Simulation summary

LiMn$_{5}$N$_{4}$ (P$\bar{4}$2m); DFT-r2SCAN; ρ 4.74 g cm⁻³; cohesive energy 4.04 eV atom⁻¹; DOS(E$_{F}$) 0.337 per eV per atom
Bi$_{3}$O$_{3}$(OH)F$_{2}$ (Cm), spin polarisation off; DFT-r2SCAN; ρ 8.00 g cm⁻³; cohesive energy 3.83 eV atom⁻¹
calcium hydroxychloride (P6$_{3}$mc); DFT-r2SCAN; ρ 2.42 g cm⁻³; energy above the convex hull of competing phases -62 meV atom⁻¹; cohesive energy 4.49 eV atom⁻¹
tetragonal CsAgCl$_{2}$; DFT-r2SCAN; ρ 4.09 g cm⁻³; energy above the convex hull of competing phases -7 meV atom⁻¹; cohesive energy 3.01 eV atom⁻¹
ErScCuZn (P4/nmm); DFT-r2SCAN; ρ 7.39 g cm⁻³; energy above the convex hull of competing phases 24 meV atom⁻¹; DOS(E$_{F}$) 0.73 per eV per atom
Y$_{3}$Pd$_{4}$Si$_{4}$ (Immm); DFT-r2SCAN; ρ 6.82 g cm⁻³; energy above the convex hull of competing phases 35 meV atom⁻¹; cohesive energy 5.29 eV atom⁻¹; DOS(E$_{F}$) 0.56 per eV per atom
ZrSiSb (P4/nmm); DFT-r2SCAN; ρ 6.55 g cm⁻³; energy above the convex hull of competing phases 21 meV atom⁻¹; cohesive energy 4.93 eV atom⁻¹; DOS(E$_{F}$) 0.33 per eV per atom
NiMnS2 (P3m1); DFT-r2SCAN; ρ 4.46 g cm⁻³; cohesive energy 4.13 eV atom⁻¹; DOS(E$_{F}$) 0.53 per eV per atom
NiCrF$_{6}$ (R$\bar{3}$); DFT-r2SCAN; ρ 4.09 g cm⁻³; energy above the convex hull of competing phases -43 meV atom⁻¹; cohesive energy 4.25 eV atom⁻¹
Sr2CaWO6 (P21/c); DFT-r2SCAN; ρ 5.93 g cm⁻³; energy above the convex hull of competing phases -40 meV atom⁻¹; cohesive energy 6.13 eV atom⁻¹
Cs$_{2}$SnGeBr$_{6}$ (R3m); r2SCAN+rVV10; ρ 4.30 g cm⁻³; energy above the convex hull of competing phases 19 meV atom⁻¹; cohesive energy 3.09 eV atom⁻¹
CeTl$_{3}$ (Pm$\bar{3}$m); DFT-r2SCAN; ρ 11.12 g cm⁻³; energy above the convex hull of competing phases -60 meV atom⁻¹; cohesive energy 2.91 eV atom⁻¹; DOS(E$_{F}$) 0.53 per eV per atom
orthorhombic TiNiSi (Pnma); DFT-r2SCAN; ρ 5.75 g cm⁻³; energy above the convex hull of competing phases -81 meV atom⁻¹; cohesive energy 5.54 eV atom⁻¹; DOS(E$_{F}$) 0.12 per eV per atom
Au$_{2}$MnAl (P4/mmm); DFT-r2SCAN; ρ 12.18 g cm⁻³; energy above the convex hull of competing phases 41 meV atom⁻¹; cohesive energy 3.75 eV atom⁻¹; DOS(E$_{F}$) 0.34 per eV per atom
wurtzite-derived Zn$_{2}$PN$_{3}$; DFT-r2SCAN; ρ 5.40 g cm⁻³; cohesive energy 4.00 eV atom⁻¹
LiHfPtIn (F-43m); DFT-r2SCAN; ρ 12.14 g cm⁻³; energy above the convex hull of competing phases -30 meV atom⁻¹; cohesive energy 4.83 eV atom⁻¹